In the lab, ZrSiO4 (zircon, I41/amd) shows a formation enthalpy of -2033.4 kJ/mol (298 K). According to MACE-MPA-0 (machine-learned potential), ZrSiO4 in P-3m1 has an enthalpy of formation of -2.93 eV/atom.
At the LDA level, ordered InSe0.5S0.5 in Pm, No. 6 (ordering with Pm symmetry, 61% of pairs unlike) (remark: doubtful: it includes the strain energy of another functional's geometry) shows an enthalpy of formation of -0.53 eV/atom.
When ZrCl (R-3m) is measured, the formation enthalpy is -63 kcal/mol (single crystal, 298.15 K). According to PET-OMAD-S (machine-learned potential), ZrCl in F-43m (remark: doubtful: it includes the strain energy of another functional's geometry) has an enthalpy of formation of -0.41 eV/atom.
At the PET-OMAD-S (machine-learned potential) level, CSi5 in P3m1 shows an enthalpy of formation of 0.24 eV/atom.